CdPb3Te4 in Pmm2 by r2SCAN → lowest optical phonon frequency at Γ (imaginary shown as negative) 21.82 cm-1